Computed values

When TaTiN in P4/nmm (-0.5% equibiaxial strain in (100)) is calculated with r²SCAN, the average volume per atom is 13 Å^3/atom.
When InGa<sub>2</sub>As<sub>2</sub>Sb in P3m1 (+1% equibiaxial strain in (10-10)) is calculated with LDA, the average volume per atom is 26 Å^3/atom.
When BaHfNCl in R3m is calculated with GGA-PBE, the formation enthalpy is -1.2 eV/atom.
We ran rSCAN on TiHfSi<sub>2</sub> in Pmmm and found that its average DOS within approximately ±0.2 eV of the Fermi level is 0.451 states/eV per atom and its mean magnitude of the group velocity on the Fermi surface is 4.818 10⁵ m/s.
When CrMnB<sub>8</sub> in C2/m is calculated with GGA-PBE, the average volume per atom is 7 Å^3/atom.
We ran r²SCAN on NiAl<sub>3</sub> in Imm2 (keeping the TiAl<sub>3</sub> lattice) and found that its average DOS within approximately ±0.2 eV of the Fermi level is 0.510 states/eV per atom and its mean magnitude of the group velocity on the Fermi surface is 6.923 10⁵ m/s.
We ran rev-vdW-DF2 on Ag2CuAl in P-6m2 (at 4 GPa) and found that its average DOS within approximately ±0.2 eV of the Fermi level is 0.204 states/eV per atom.
When Ga<sub>4</sub>TeSe<sub>2</sub>S in P3m1 (+3% equibiaxial strain in (0001)) is calculated with PBE+D3(BJ), the average volume per atom is 26 Å^3/atom.
We ran LDA on IrCo<sub>2</sub> in P-3m1 (remark: not the ground state) and found that its magnetic moment is 0.9 μ_B/atom.
We ran PET-OMat-S (machine-learned potential) on 4H-SiC in P6<sub>3</sub>mc (initialized in the P63mc phase) and found that its compression modulus is 213 GPa. Experimentally, it has a bulk modulus of 220 GPa (4H, 300 K, adiabatic, from measured elastic constants).
We ran rVV10 on GePS<sub>3</sub> in Pc (keeping the SnPS<sub>3</sub> lattice) (remark: doubtful) and found that its directional harmonic mean hole mass ⟨1/m<sub>h</sub>*⟩⁻¹ is 1.380 mₑ.
When ZrTi<sub>3</sub>O<sub>8</sub> in P-4m2 (+2.4% equibiaxial strain in (001)) is calculated with PW91, the computed E<sub>g</sub> is 1.9 eV.